Calculated properties

[optB88-vdW on rev-vdW-DF2 geometries] Mo(110) (clean surface), ordered monolayer of the phosphonic acid C12H24F3O3P (R-PO(OH)2 → RPO3H* + ½ H2, R = 12,12,12-trifluorododecyl), packing density 4.09 molecules/nm², 2 per supercell (remark: not checked against measurements): reaction energy per molecule relative to the uncoated surface and gas-phase molecules (negative = favorable) = -4.23 eV
[BEEF-vdW on rev-vdW-DF2 geometries] bare (-111) surface of the monoclinic polymorph of HfO2, ordered monolayer of the phosphonic acid C12H11O3P (R-PO(OH)2 → RPO3H* + H*, R = biphenyl-4-yl, H* on a surface anion), packing density 2.29 molecules/nm², 1 per supercell (remark: not checked against measurements): reaction energy per molecule relative to the uncoated surface and gas-phase molecules (negative = favorable) = -3.41 eV
[rev-vdW-DF2] α-quartz SiO2(0001) with 9.7 geminal silanols per nm², ordered monolayer of the aminosilane C16H21NSi (O-H* + R-SiMe2(NMe2) → O-SiMe2R* + HNMe2, R = biphenyl-4-yl), 2.44 molecules per nm², 2 per cell (remark: not checked against measurements; includes a rearrangement of the surface): reaction energy per molecule relative to the uncoated surface and gas-phase molecules (negative = favorable) = -0.95 eV, area-normalized reaction energy with respect to the uncoated substrate and the vapor (negative values favorable) = -2.3 eV/nm²
[r²SCAN+rVV10 on rev-vdW-DF2 geometries] Ru(0001) (clean surface), ordered monolayer of the alkyne C8H6 (R-C≡CH → RCC* + ½ H2, R = phenyl), packing density 3.17 molecules/nm², 1 per supercell (remark: not checked against measurements): reaction energy per molecule relative to the uncoated surface and gas-phase molecules (negative = favorable) = -3.13 eV, bare-substrate work function = 5.17 eV
[r²SCAN+rVV10 on rev-vdW-DF2 geometries] bare (100)-oriented TiN surface, ordered monolayer of the phosphonic acid C10H6F17O3P (R-PO(OH)2 → RPO3H* + ½ H2, R = 1H,1H,2H,2H-perfluorodecyl), packing density 2.8 molecules/nm², 1 per supercell (remark: not checked against measurements): reaction energy per molecule relative to the uncoated surface and gas-phase molecules (negative = favorable) = -3.81 eV, bare-substrate work function = 2.79 eV
[optB88-vdW on rev-vdW-DF2 geometries] Cu(100) (clean surface), ordered monolayer of the carboxylic acid C3H6O2 (R-COOH → RCOO* + ½ H2, R = ethyl), packing density 3.94 molecules/nm², 1 per supercell (remark: not checked against measurements): reaction energy per molecule relative to the uncoated surface and gas-phase molecules (negative = favorable) = -1.21 eV
[optB88-vdW on rev-vdW-DF2 geometries] clean (101) facet of anatase-phase TiO2, ordered monolayer of the amine C18H39N (R-NH2 → RNH2*, R = octadecyl), packing density 2.58 molecules/nm², 1 per supercell (remark: not checked against measurements): reaction energy per molecule relative to the uncoated surface and gas-phase molecules (negative = favorable) = -3.37 eV
[optB88-vdW on rev-vdW-DF2 geometries] bare monoclinic WO3(001), ordered monolayer of the sulfonic acid C4H10O3S (R-SO3H → RSO3* + H*, R = butyl, H* on a surface anion), 1.84 molecules per nm², 1 per cell (remark: not checked against measurements; protons moved, so the layer isn't quite the equation's product): reaction energy per molecule relative to the uncoated surface and gas-phase molecules (negative = favorable) = -1.93 eV
[rev-vdW-DF2] bare (-111) surface of the monoclinic polymorph of ZrO2, ordered monolayer of the thiol C12H10S (R-SH → RS* + H*, R = biphenyl-4-yl, H* on a surface anion), packing density 2.25 molecules/nm², 1 per supercell (remark: not checked against measurements): reaction energy per molecule relative to the uncoated surface and gas-phase molecules (negative = favorable) = -2.23 eV, area-normalized reaction energy with respect to the uncoated substrate and the vapor (negative values favorable) = -5.0 eV/nm²
[rev-vdW-DF2] H/Si(111) (1 ML, on-top sites), ordered monolayer of the alkyne C12H5F17 (Si-H* + R-C≡CH → Si-CH=CHR*, R = 1H,1H,2H,2H-perfluorodecyl), packing density 2.23 molecules/nm², 2 per supercell (remark: not checked against measurements): reaction energy per molecule relative to the uncoated surface and gas-phase molecules (negative = favorable) = -2.64 eV, area-normalized reaction energy with respect to the uncoated substrate and the vapor (negative values favorable) = -5.9 eV/nm²
[r²SCAN+rVV10 on rev-vdW-DF2 geometries] W(110) (clean surface), ordered monolayer of the alcohol C12H26O (R-OH → RO* + ½ H2, R = dodecyl), packing density 4.72 molecules/nm², 1 per supercell (remark: not checked against measurements): reaction energy per molecule relative to the uncoated surface and gas-phase molecules (negative = favorable) = -2.55 eV, bare-substrate work function = 5.02 eV
[rev-vdW-DF2] Au(111) (clean surface), ordered monolayer of the thiol C7H8S (R-SH → RS* + ½ H2, R = benzyl), packing density 4.58 molecules/nm², 2 per supercell (remark: not checked against measurements; without the metal adatoms that real thiolates bind; without the herringbone reconstruction): reaction energy per molecule relative to the uncoated surface and gas-phase molecules (negative = favorable) = -1.01 eV, area-normalized reaction energy with respect to the uncoated substrate and the vapor (negative values favorable) = -4.6 eV/nm²
[optB88-vdW on rev-vdW-DF2 geometries] hydroxyl-terminated α-Al2O3(0001) (bridging OH, 15.3 nm⁻²), ordered monolayer of the silanetriol C18H40O3Si (O-H* + R-Si(OH)3 → O-Si(OH)2R* + H2O, R = octadecyl), packing density 3.41 molecules/nm², 2 per supercell (remark: not checked against measurements; the silanes aren't cross-linked): reaction energy per molecule relative to the uncoated surface and gas-phase molecules (negative = favorable) = -2.49 eV
[optB88-vdW on rev-vdW-DF2 geometries] Ag(111) (clean surface), ordered monolayer of the thiol C4H10S (R-SH → RS* + ½ H2, R = butyl), packing density 3.97 molecules/nm², 2 per supercell (remark: not checked against measurements; without the metal adatoms that real thiolates bind): reaction energy per molecule relative to the uncoated surface and gas-phase molecules (negative = favorable) = -1.11 eV
[r²SCAN+rVV10 on rev-vdW-DF2 geometries] bare Co(0001), ordered monolayer of the amine C6H7N (R-NH2 → RNH2*, R = phenyl), 3.17 molecules per nm², 1 per cell (remark: not checked against measurements): reaction energy per molecule relative to the uncoated surface and gas-phase molecules (negative = favorable) = -1.17 eV, bare-substrate work function = 5.10 eV
[rev-vdW-DF2] bare (111)-oriented Cu2O surface, ordered monolayer of the sulfonic acid C12H26O3S (R-SO3H → RSO3* + H*, R = dodecyl, H* on a surface anion), packing density 3.23 molecules/nm², 1 per supercell (remark: not checked against measurements; a non-stoichiometric surface may be more stable; includes a rearrangement of the surface): reaction energy per molecule relative to the uncoated surface and gas-phase molecules (negative = favorable) = -2.95 eV, area-normalized reaction energy with respect to the uncoated substrate and the vapor (negative values favorable) = -9.5 eV/nm²